## hydroxylated α-quartz SiO2(0001) (9.7 geminal OH/nm²), C atom (in a molecule with no bond to the surface; bonded to 3 H and C; one of 2 alike) of intact adsorbed iPrOH, adsorbate coverage of 0.70 per nm²
r2SCAN ΔSCF on r2SCAN+rVV10 geometries results
remark: its lab check passed, but had no case like this
C 1s binding energy (referenced to the vacuum level of the adsorbate-free surface, calibrated to one measured line): 290.31 eV

## rutile SnO2, aluminum-aluminum pair (Al_Sn–Al_Sn), charge 0, spin 1, about C1 symmetry, nucleus: Sn with 6 O at 2.06 to 2.10 Å, 3.54 Å from the atom with the most spin
r2SCAN on HSE06 geometries results
remark: the isotropic part lacks core polarization
¹¹⁹Sn isotropic hyperfine parameter: 28.4 MHz
A_dip(¹¹⁹Sn) (A∥ = A_iso + 2A_dip): -0.40 MHz

## Mo interstitial in a-GeS2, for q = 0, averaged over cells with only the lowest-energy site of each counted
r2SCAN meta-GGA results
remark: a learned potential made the glass; the guest binds to a flaw of the glass in some cells
atoms-in-molecules (AIM) charge on Mo: 1.43 e
N↑ − N↓: 0.0 μB

## single Ta adatom at an A step (with a square microfacet) of Re(0001)
transition-state theory on RPBE with r2SCAN+rVV10's prefactor results
remark: the same calculation in r2SCAN+rVV10 missed its lab check on barriers; the prefactor is assumed, and may be tenfold off
exchange-mediated step-descent rate per path, 25 °C: 30 s⁻¹
exchange-mediated step-descent rate per path, 100 °C: 4500 s⁻¹
exchange-mediated step-descent rate per path, 250 °C: 1.4e+06 s⁻¹
exchange-mediated step-descent rate per path, 400 °C: 3.2e+07 s⁻¹

## SiH3Cl* → SiH3* + Cl* over RuSi(110) in the CsCl structure type, Ru/Si-terminated, carrying 3.1 PF3/nm², simulation cell of 0.97 nm² in the surface plane
harmonic transition-state theory on rev-vdW-DF2 results
remark: this method missed its lab check on clean surfaces' barriers; it may split as it lands; the barrier may be too high, as the path starts above the reactants' lowest state
base-10 logarithm of the forward reaction rate constant in s⁻¹ at 200 °C: 4.9
base-10 logarithm of the forward reaction rate constant in s⁻¹ at 300 °C: 6.3
base-10 logarithm of the forward reaction rate constant in s⁻¹ at 400 °C: 7.2

## VSi2 in #180, O atoms dispersed at random in the lattice interstices, c = 5.8/100 per lattice site, FM starting guess
DFT (PBEsol) results
remark: the interstitials may not be on their most stable site; not fully relaxed
average local moment magnitude: 0.00 μB
maximum magnitude of the on-site magnetic moment: 0.41 μB

## gaseous Mo(OAc)2, name: bis(acetato)molybdenum
binary-encounter-Bethe (BEB) theory on G0W0 levels//ωB97X-D3(BJ) results
remark: not checked against measurements
electron-impact ionisation rate coefficient for Maxwellian electrons at kT = 2 eV: 6.9e-16 m³/s
electron-impact ionisation rate coefficient for Maxwellian electrons at kT = 3 eV: 4.7e-15 m³/s
electron-impact ionisation rate coefficient for Maxwellian electrons at kT = 5 eV: 2.8e-14 m³/s
electron-impact ionisation rate coefficient for Maxwellian electrons at kT = 10 eV: 1.4e-13 m³/s

## CH3C(CH2)CH3 adsorbed on Al/Cu-terminated θ-CuAl2(101)
optB88-vdW//rev-vdW-DF2 results
remark: the same calculation in rev-vdW-DF2 missed its lab check on binding energies
harmonic Gibbs free energy of adsorption at 10 Pa and 200 °C: 0.63 eV
harmonic Gibbs free energy of adsorption at 10 Pa and 300 °C: 0.85 eV
harmonic Gibbs free energy of adsorption at 10 Pa and 400 °C: 1.08 eV

## hydrogen-passivated Si0.5Ge0.5(100)-2×1 surface (one H on each dimer atom), Si atom (in SiH3; bonded to 3 H, and to Si of the surface) of the adsorbed product of the step Si-H* + SiH3(NiPr2) → Si-SiH3* + HNiPr2, adsorbate coverage of 0.82 per nm²
PBEsol ΔSCF on r2SCAN+rVV10 geometries results
remark: its lab check passed, but had no case like this; one random arrangement of the alloy; the product may have lower forms
Si 2p3/2 binding energy (referenced to the vacuum level of the adsorbate-free surface, calibrated to one measured line): 104.74 eV
Si 2p3/2 binding energy shift relative to the substrate peak: 0.66 eV

## normal spinel Al2MgO4, ruthenium atom occupying a magnesium lattice site (Ru_Mg)
DD-RSH-CAM results
zero-phonon line energy E_ZPL for capture of a hole by the defect with charge 0: 4.62 eV
relaxation energy for hole capture in charge state 0: 1.05 eV
mean phonon energy ħω for hole capture at q = 0: 93 meV
lower bound to the Huang-Rhys S factor for hole capture at a centre in charge state 0: 11.3
classical energy barrier for hole capture by multiphonon emission at charge 0: 3.05 eV
emission peak energy for radiative hole capture in charge state 0: 3.58 eV

## perovskite SrZrO3 with 1 Mg and 2 Nb both substituting for Zr per 8 formula units, lowest-energy configuration found, relaxed to zero stress, space group P-1
DFT (PBEsol) results
remark: not checked against measurements
computed energy band gap: 2.98 eV

## amorphous phase of MgSiO3, one triplet O2 molecule, static, min.-energy site, 1 cell, d(center–nearest atom) = 2.25 Å in pristine glass, min. contact d(O···Mg) = 2.48 Å
r2SCAN+rVV10 results
remark: a learned potential made the glass; the search can miss sites where the gas takes an electron or reacts
Bader charge q_mol of the molecule: -0.10 e
fraction of the free-molecule spin retained on the molecule: 0.96
bond length r of the molecule: 1.225 Å
max. atomic displ. (host atoms): 0.29 Å
glass-network distortion energy ΔE_dist: 0.25 eV

## bare Al(111) surface, C atom (in C4F4; bonded to F and 2 C; C-F 1.35 Å, C-C 1.35 to 1.45 Å) of reacted hexafluorobutadiene (split into 2 × F (on Al) and C4F4 (on Al)), adsorbate coverage of 0.91 per nm²
PBEsol ΔSCF on r2SCAN+rVV10 geometries results
remark: its lab check passed, but had no case like this; other products may be lower
C 1s core-level binding energy (CLBE, Fermi-level reference, aligned to one measured peak): 286.26 eV

## monoclinic HfO2 in P21/c, Ca on Hf's site next to S on O's site, charge +2, at a 3-fold site of O, C1 symmetry, atom: the defect's S, with 2 O, 4 Hf and 1 Ca as neighbours
HSE06 at r2SCAN's lattice results
Einstein frequency along the stiffest axis (all other atoms fixed): 560 cm⁻¹

## hydroxyl-covered (0001) face of alpha-Al2O3 bearing 15.3 bridged OH groups per square nanometre, adsorbed product of the step O-H* + (O)2ZrCl2* → (O)3ZrCl* + HCl (earlier: ZrCl4 binds at O-H and loses Cl as HCl, then the grafted group loses Cl as HCl to another O-H), adsorbate coverage of 0.73 per nm²
r2SCAN on r2SCAN+rVV10 geometries results
remark: the product may have lower forms
ΔVL on adsorption with respect to the adsorbate-free substrate: 0.99 eV

## Co in P63/mmc, free-standing 1.84 nm thick (11-20) film, 15 atomic layers, 300 K, current along [0001]
r2SCAN on rescaled PBEsol geometries results
remark: not checked against measurements; a lower magnetic state may have been missed
conductance per unit width in the ballistic limit (Fermi energy shifted by -0.2 eV): 24.7 G₀/nm
conductance per unit width in the ballistic limit (Fermi energy shifted by -0.1 eV): 24.3 G₀/nm
conductance per unit width in the ballistic limit (Fermi energy shifted by +0.1 eV): 26.2 G₀/nm
conductance per unit width in the ballistic limit (Fermi energy shifted by +0.2 eV): 27.9 G₀/nm